Calculated properties

compound  symmetry  method  volume per atom [A^3/atom]
Hf2Ti2P5  C2/m  rVV10  18.6
Ti5TaCo4  P4/mmm, no. 123  MACE-MPA-0 (machine-learned potential)  14.1
NaCaNi4In4  P-1, no. 2  r2SCAN+rVV10  19.6
In4PAs3  Pmn21, no. 31  PET-MAD-S 1.6 (machine-learned potential)  27.7